DFT results

* initially bare Cu(110), then modified (added Br: 8.4 per nm²), recoil ejection of Br from the surface, kick along the outward normal to the Br atom, which has 5 Br-Cu bonds to the surface and lies 0.16 Å below the highest atom, 0.72 nm² cell at 0 K, one trajectory after a recoil of 3.157 eV: r2SCAN molecular dynamics (remark: may be off, as the trajectory didn't conserve energy well) Br kinetic energy perpendicular to the surface at 21.55 fs 2.70 eV, Br kinetic energy perpendicular to the surface at 39.99 fs 2.14 eV, Br kinetic energy perpendicular to the surface at 65.42 fs 1.53 eV, Br kinetic energy perpendicular to the surface at 95.85 fs 1.04 eV, Br kinetic energy perpendicular to the surface at 125.35 fs 0.73 eV, Br kinetic energy perpendicular to the surface at 167.2 fs 0.49 eV